Simulation summary

Formula & Symmetry & Method & Absorption cross section per particle volume (C$_{abs}$/V) for a small sphere immersed in water, 400 to 700 nm [μm²/μm³] & Absorption cross section per particle volume (C$_{abs}$/V) for a small sphere immersed in water, 700 to 1350 nm [μm²/μm³] \\
\hline
Al$_{3}$Gd$_{3}$Ge$_{2}$Os & P$\bar{6}$2m, #189 & r2SCAN & 8.9 & 3.2 \\
SrPd2Ag & R-3m & r2SCAN & 20 & 5.3 \\
AlGe$_{2}$Ru$_{3}$Sc$_{3}$ & P$\bar{6}$2m, #189 & r2SCAN & 11 & 3.5 \\
Au$_{3}$BaCa & Cmcm, #63 & r2SCAN & 27 & 10 \\
Ge$_{6}$Mn$_{6}$Zn & P6/mmm, #191 & r2SCAN & 13 & 4.7 \\
Ba4Zn & Pm-3m & r2SCAN & 59 & 9.9 \\
CuGe$_{2}$PtSr & I$\bar{4}$m2, #119 & r2SCAN & 22 & 9.4 \\
InNi$_{2}$Ti & Fm$\bar{3}$m, #225 & r2SCAN & 9.8 & 6.5 \\
Ag$_{6}$Ga$_{2}$Mg & C2/m, #12 & r2SCAN & 18 & 2.6 \\
Si$_{6}$TiV$_{2}$ & C222, #21 & r2SCAN & 9.2 & 4.4 \\
Ag$_{4}$Mg$_{5}$Sr$_{2}$ & Immm, #71 & r2SCAN & 26 & 2.7 \\
In$_{4}$MoRh$_{5}$ & P4/mmm, #123 & r2SCAN & 16 & 4.7 \\
Co$_{7}$Fe & P4/mmm, #123 & r2SCAN & 15 & 4.3 \\
La2NiPdGe4 & Amm2 & r2SCAN & 16 & 7.0 \\
B20 RhSi & P213 & r2SCAN & 8.9 & 5.8 \\
Sc2Zn5In & Cmcm & r2SCAN & 18 & 5.0 \\
LaHfRh2 & P4/mmm & r2SCAN & 18 & 5.1 \\
AlGaNiRu & F$\bar{4}$3m, #216 & r2SCAN & 17 & 7.1 \\
Al$_{5}$La$_{2}$Zn$_{12}$ & R$\bar{3}$m, #166 & r2SCAN & 8.9 & 3.0 \\
Y3CSb & Cmmm & r2SCAN & 14 & 8.8 \\
CrMg$_{6}$O$_{8}$Zn & P4/mmm, #123 & r²SCAN+U & 0.90 & 13 \\
Au$_{10}$CaPt$_{2}$ & Fmmm, #69 & r2SCAN & 20 & 4.9 \\
ScZr2Ru4Ga & R-3m & r2SCAN & 9.1 & 6.5 \\
CuPdZn$_{2}$ & Pmmn, #59 & r2SCAN & 30 & 1.9 \\